DFT results

Crystal	System	Theory	Remark	Energy of the highest point on the proposed reaction path with respect to the isolated adsorbed products [eV]	Maximum energy along the proposed reaction path, relative to the gas-phase reactant [eV]
decomposition of surface-bound SiH4 to surface-bound SiH3 and H on Mo(110) with 8.9 coadsorbed Cl atoms per nm²	periodic surface cell of 1.12 square nanometres	optB88-vdW//rev-vdW-DF2	the same calculation in rev-vdW-DF2 missed its lab check on clean surfaces' barriers; the layer rearranges into a higher form than its reference, and a lower one may exist; the barrier may be far too high, as the top wasn't joined to the reactant; getting through the layer probably has a higher barrier; no saddle, as the path falls straight to the products	0.24	0.44